First-principles data

| Formula | Space group | Functional | Remark | Alloy formation enthalpy from the Fm-3m parent compounds Rb2TiBr6 and Rb2TiCl6 [meV per atom] |
|---|---|---|---|---|
| Br2 Cl4 Rb2 Ti1 | I4/mmm, no. 139 | DFT-LDA | doubtful: it includes the strain energy of another functional's geometry | 3.530 |